Computed values

revTPSS gives Ga4Al2P3Sb3 (Cm, No. 8) (remark: doubtful: it includes the strain energy of another functional's geometry) a heat of formation of -0.2 eV per atom. vdW-DF2 predicts that Nb13W3 (Amm2, No. 38) has a DOS near EF (about ±0.4 eV) of 1.195 states/eV per atom. GGA-PBEsol gives Ag_Rh in IrRh2Co4 (C2/m, No. 12) (1 in 10) a DOS near EF (about ±0.4 eV) of 1.393 states/eV per atom, a spin polarization around the Fermi energy of -20.50 %, a total magnetic moment per cell of 36.33 μ_B and a maximum site-projected spin moment of 1.747 μ_B. r²SCAN gives Hg_Al in FeCoAl2 (P4/mmm, No. 123) (under +2.25% of biaxial strain in the (001) plane, 25% Hg) (remark: doubtful: it relaxed to a cell whose proportions differ from the given one's by over 8%) a DOS near EF (about ±0.4 eV) of 0.547 states/eV per atom, a spin polarization around the Fermi energy of -36.25 %, a total magnetic moment per cell of 6.642 μ_B and a maximum site-projected spin moment of 2.821 μ_B. r²SCAN gives NiZn5 (Amm2, No. 38) a DOS near EF (about ±0.4 eV) of 0.302 states/eV per atom. DFT-LDA predicts that a sheet of Sn3TeSe8 (R-3m, No. 166) (1 layer) (remark: doubtful: it includes the strain energy of another functional's geometry) has a heat of formation of -0.2 eV per atom. r²SCAN predicts that a (10-10) slab of Ti3Pd4In2 (P-3m1, No. 164) (15.4 Å film) has a DOS near EF (about ±0.2 eV) of 0.767 states/eV per atom, a spin polarization around the Fermi energy of 9.25 % and a maximum site-projected spin moment of 0.923 μ_B. r²SCAN predicts that PdNi2Si4 (R-3m, No. 166) (remark: doubtful) has a DOS near EF (about ±0.4 eV) of 0.243 states/eV per atom. GGA-PBEsol gives La_Ba in BaRh2Zn2 (I4/mmm, No. 139) (1 in 5) a DOS near EF (about ±0.4 eV) of 0.463 states/eV per atom. GGA-PBEsol gives Na2GaBO4 (I-4) a me* of 0.43 m₀. HSE gives a (100) slab of ordered In0.5Ga0.5As (P-4m2, No. 115) (6.2 Å film) an EA of 4.4 eV. r²SCAN predicts that Mg_Co in Co2ZrSi2 (I4/mmm, No. 139) (1 in 10) has a cell length a of 3.749 Å, a unit cell dimension c of 9.711 Å, a ⟨d⟩ from the doped site to its 4 NNs of 2.399 Å and a volumetric strain based on volume per atom of 2.775 %.